DFT results

compound & case & theory & remark & result \\
\hline
CH2* on CH2CHCH2-precovered Mo(110), 2.7 CH2CHCH2 nm⁻² & 1.12 nm² cell & rev-vdW-DF2 & - & nearest surface Mo distance from adsorbate C 2.19 Å; nearest surface Mo distance from adsorbate H 1.96 Å; longest C–H bond in the adsorbed species 1.18 Å \\
iPrOH adsorbed on bare β-Si3N4(0001) & coverage 0.67 per nm², intact & HSE06-D3//r²SCAN+rVV10 & not checked against measurements; the surface is metastable, as it has a lower form; at best metastable, as a reacted form is lower in r2SCAN+rVV10 & adsorption energy (negative if bound) -0.88 eV \\